Computed values

DFT-LDA gives ZrV3C4 (R-3m) a density of states within about 0.2 eV of the Fermi level of 0.494 states/eV per atom.
PET-OMAD-S (machine-learned potential) predicts that a (010)-oriented surface of BaZn₂Sb₂ (Pnma) (t_film = 4.5 Å) has a surface energy of 0.48 J/m2.
HSE predicts that Pb on the Al site in AgAlGeO₄ (I-4) (1 out of 5) has a calculated widest gap near the Fermi level of 1.488 eV, a calculated gap between filled and empty levels of 0.914 eV, a net spin moment of the cell of 1 μB and a largest spin moment on one atom of 0.200 μB.
GGA-PBEsol predicts that a (001)-oriented surface of YCoGe₂ (Cmcm) (t_film = 8.2 Å) has a surface energy of 1.32 J/m2.
PBEsol+DMFT gives a (100)-oriented surface of YFeSi (P4/nmm) (t_film = 6.0 Å) a calculated band gap of 0.00 eV.
r2SCAN+D3(BJ)-ATM gives a (10-11)-oriented surface of AlB₂ (P6/mmm) (t_film = 18.3 Å) (remark: doubtful) a work function of 4.32 eV.
r²SCAN gives Hg₂Al₇InSb₈Te₂ (Pm) a density of 5.164 g/cm³, a mean distance to the nearest neighbour of 2.680 Å, a lattice constant a of 7.676 Å, a lattice constant b of 4.446 Å, a lattice constant c of 18.40 Å and a β of the conventional cell of 97.91 °.
r2SCAN+SOC gives a (100)-oriented surface of CaMgIn (P4/nmm) (t_film = 4.4 Å) a surface energy of 0.76 J/m2.
BEEF-vdW gives Ag₈Al₃Ga₃ (Pm) (remark: doubtful: it includes the strain energy of another functional's geometry) a formation energy of 0.02 eV/atom.
GGA-PBEsol gives Pt₂NiAl₃ (R3m) an elastic constant C33 of 203.1 GPa, an elastic constant C44 of 26.22 GPa and a Poisson's ratio (Hill average) of 0.434.
HSE12 predicts that a neutral Te-on-Se antisite defect (site 2 of 5) in a sheet of In₅GaTeSe₅ (36-atom supercell) has an electron affinity of 3.80 eV.
rVV10 predicts that In₂S₃ (Pbam) has a hole mass (harmonic mean over directions) of 0.771 m_e.
r²SCAN predicts that a neutral P-on-N antisite defect in Ga₄NP₂As (Pmm2) (32-atom cell, chemical potentials of the pure elements) has a formation energy of -1.04 eV.
GGA-PBEsol gives a (001)-oriented surface of AlNbO₄ (P2/c) (t_film = 4.9 Å) an ionization potential of 6.88 eV.
GGA-PBEsol predicts that HfZrVS₆ (R3) (remark: doubtful: it includes the strain energy of another functional's geometry) has a formation energy of -1.32 eV/atom.
AM05 gives Co₈Si (I4/mmm) a calculated band gap of 0.00 eV.
PBEsol+DMFT gives a (110)-oriented surface of MnAl (Pm-3m) (t_film = 10.3 Å) a calculated band gap of 0.00 eV.
HISS gives Be₆Mn₈Si₆O₂₄SeS (P23) (remark: not the ground state) a calculated band gap of 4.72 eV.
SevenNet-0 (machine-learned potential) predicts that Li₂SnS₃ (Cc) has a shear modulus (Hill average) of 12.40 GPa, a Young's modulus (Hill average) of 32.16 GPa, a highest zone-centre vibration of the computed cell of 345.6 cm⁻¹, a Poisson's ratio (Hill average) of 0.297, a longitudinal speed of sound in a polycrystal of 3.935 km/s and a transverse speed of sound in a polycrystal of 2.114 km/s.
r2SCAN+rVV10 gives Co on the Se site in β-InSe (dopant: Co, 6.25%) a lattice constant a of 4.009 Å, a lattice constant c of 16.37 Å, a mean distance from the doped site to its 3 nearest neighbours of 2.736 Å and a change in volume per atom of -3.994 %.
r²SCAN predicts that a (001)-oriented surface of BaCaSn (Pnma) (t_film = 14.3 Å) has an ionization potential of 2.42 eV.
r2SCAN+rVV10 predicts that Ge substituting for Si (4-fold site) in La2Au4GaSi3 (P-4m2) (1 in 12) has a density of states within about 0.4 eV of the Fermi level of 0.335 states/eV per atom.
GGA-PBEsol gives HfRhNiSn (F-43m) a formation energy of -0.63 eV/atom.
HSE gives BaSrPt2Pb6 (Amm2) a volume of 29.5 Å³/atom.
GGA-PBEsol predicts that the (110) surface of TiMoN (I41md) (5.9 Å film) has a work function of 3.60 eV.
PBEsol+SOC predicts that Sc₂Mn₂CoAl (C2/m) has a density of states within about 0.4 eV of the Fermi level of 0.990 states/eV per atom, a largest spin moment on one atom of 0.784 μB and a largest orbital moment on one atom, in size of 0.050 μB.
mBJ predicts that a neutral Na vacancy in RbNaO (P4/nmm) (24-atom cell) has a net spin moment of the cell of 1 μB and a largest spin moment on one atom of 0.269 μB.
r²SCAN gives CoMg₃Zn₅ (P-62m) a density of 5.503 g/cm³, a mean distance to the nearest neighbour of 2.610 Å, a lattice constant a of 7.347 Å, a lattice constant c of 2.961 Å, a mean distance from Zn to its 11 nearest neighbours of 2.786 Å and a mean distance from Mg to its 11 nearest neighbours of 2.823 Å.
PET-OMAD-S (machine-learned potential) predicts that I substituting for Te in Sc4CuTe (P21/m) (1 in 4) has a substitution energy of 1.03 eV.
PET-OMat-S (machine-learned potential) predicts that TiTaMn (I4mm) has a formation energy of -0.20 eV/atom.
BEEF-vdW gives a neutral Pd-on-Ni antisite defect in Pt₄Pd₃Ni (C2/m) (32-atom supercell) a density of states within about 0.4 eV of the Fermi level of 1.519 states/eV per atom, a spin polarisation near the Fermi level of -17.65 %, a net spin moment of the cell of 7.849 μB and a largest spin moment on one atom of 0.861 μB.
DFT-LDA predicts that a (0001)-oriented surface of Au₂Sb (P6₃/mmc) (t_film = 8.6 Å) has a work function of 4.34 eV.